Computed values

## BaMg6Ga4 (P-6m2), neutral Mg-site vacancy (12-fold site), cell size N_atoms = 33
HSE06 hybrid DFT results
density of electronic states g(E) within roughly 0.4 eV on either side of the Fermi level: 0.276 states/eV per atom

## Ga4TeS3 (Cm), As substituting for Te, 1 in 4
r2SCAN+D3(BJ) results
unit cell dimension a: 15.92 Å
lattice parameter b: 3.704 Å
cell parameter along the c axis: 6.418 Å
average distance from the impurity site to the 3 nearest atoms: 2.389 Å
atomic volume change ΔΩ/Ω0: -2.669 %

## HfTa5Mo4 (P4/mmm), (110) face, d_slab = 4.5 Å
r2SCAN meta-GGA results
specific surface energy: 2.63 J m⁻²

## LaYCo2 (Amm2)
DFT (PBEsol) results
polycrystalline shear wave velocity: 1.680 km/s
elastic Debye temperature θD: 206.7 K

## NbVP (P31m), Mo at the vanadium position, substitution level 1/9
AM05 results
density of electronic states g(E) within roughly 0.4 eV on either side of the Fermi level: 0.571 states/eV per atom

## FeCuGe4 (Fmmm), Mo substituting for Fe, 1 in 4
MS-PBEl results
remark: doubtful: it includes the strain energy of another functional's geometry
substitution energy E_sub: 0.62 eV

## Mg2Ga2Al3 (C2/m), (100) surface, 4.7 Å film
vdW-DF-cx results
density of electronic states g(E) within roughly 0.2 eV on either side of the Fermi level: 0.395 states/eV per atom

## Ba2SnBiO6 (Fm-3m), Zr at the Sn position, substitution level 1/4
HSE06 hybrid DFT results
substitution energy E_sub: -5.26 eV

## BaRhAl6 (P4/mmm), neutral Al-on-Rh antisite, 32-atom cell, from the pure elements
DFT (PBEsol) results
remark: doubtful
E_form: 2.21 eV

## Ti3VC2N2 (C2/m), (010) face, d_slab = 7.5 Å
r2SCAN+D3(BJ) results
remark: doubtful: the average over energy may be far from the value at the Fermi level itself, and can even change the other way
density of electronic states g(E) within roughly 0.2 eV on either side of the Fermi level: 0.461 states/eV per atom

## LaPtGe2 (P21/m)
HSE06 hybrid DFT results
density of electronic states g(E) within roughly 0.4 eV on either side of the Fermi level: 0.315 states/eV per atom

## ZrRuFeSn (F-43m)
vdW-DF-cx results
remark: doubtful: it includes the strain energy of another functional's geometry
ΔEf: -0.45 eV atom⁻¹

## Zn2PBr (P-4m2), Se at the Br position, substitution level 1/8
r2SCAN meta-GGA results
substitution energy E_sub: 1.08 eV

## RuCoNi (I4mm), Pt substituting for Ni, 1 in 9
SOGGA11 results
density of electronic states g(E) within roughly 0.4 eV on either side of the Fermi level: 1.526 states/eV per atom
spin polarization near EF: -3.44 %
net spin magnetization integrated over the cell: 6.627 μB
largest local spin magnetic moment μ_spin: 0.599 μB

## Na3AlF6 (P2_1/c), neutral Na-site vacancy (8-fold site), cell size N_atoms = 40
DFT (PBEsol) results
calculated maximum gap around the Fermi energy: 6.976 eV
calculated electronic gap between occupied and empty levels: 0.000 eV

## trirutile-type MgTa2O6, Co at the Mg position, substitution level 1/4
DFT-LDA results
remark: doubtful: it includes the strain energy of another functional's geometry
substitution energy E_sub: 5.32 eV

## AcOH (R-3m)
DFT (PBEsol) results
ΔEf: -2.18 eV atom⁻¹

## Ag2GaAl4 (R-3m)
DFT (PBEsol) results
K0: 91 GPa

## BaPtN (P4_2/mmc), neutral Pt-site vacancy, cell size N_atoms = 24
r2SCAN meta-GGA results
average nearest-neighbor outward relaxation at the defect site: 0.038 Å
maximum host-atom displacement Δr_max: 0.055 Å

## IrIn3 (Pnma), (010) surface, 4.2 Å film
HSE06 hybrid DFT results
density of electronic states g(E) within roughly 0.2 eV on either side of the Fermi level: 0.652 states/eV per atom

## V5Mo4 (I4/mmm), (110) face, d_slab = 12.9 Å
HSE06 hybrid DFT results
electron work function: 4.79 eV

## Sn3Ge2Se10 (P-3m1)
HSE06 hybrid DFT results
density of electronic states g(E) within roughly 0.4 eV on either side of the Fermi level: 0.167 states/eV per atom

## TiPdAu2 (Pmmn), (100) face, d_slab = 9.4 Å
TM results
electron work function: 4.87 eV

## CsPbTlCl6 (P312), (11-20) face, d_slab = 7.2 Å
DFT (PBEsol) results
IP: 6.99 eV

## Sr2Pt2InSn3 (Cm), (010) face, d_slab = 11.1 Å
MGGAC results
density of electronic states g(E) within roughly 0.2 eV on either side of the Fermi level: 0.394 states/eV per atom

## SrV3O8 (C2/m), (100) face, d_slab = 4.3 Å
r2SCAN+rVV10 results
largest local spin magnetic moment μ_spin: 0.423 μB

## Zn6Hg2S6TeSe (Imm2)
DFT (PBEsol) results
electron effective mass m*: 0.10 m0

## Sr2PbGe2 (Cmmm), neutral O interstitial, cell size N_atoms = 30
r2SCAN meta-GGA results
maximum host-atom displacement Δr_max: 0.380 Å

## YInZnS3 (Cmcm), neutral Y on the Zn site, cell size N_atoms = 36
r2SCAN meta-GGA results
remark: doubtful: two programs disagree under PBEsol
net spin magnetization integrated over the cell: 1 μB

## WCoGe (Pnma)
MACE-MPA-0 (machine-learned potential) results
atomic volume: 13.3 Å³ per atom

## SrPdIn (P-62m), (10-10) face, d_slab = 13.0 Å
GAM results
electron work function: 2.67 eV

## Sc6O5 (C2/m), (010) face, d_slab = 4.7 Å
r2SCAN meta-GGA results
specific surface energy: 1.62 J m⁻²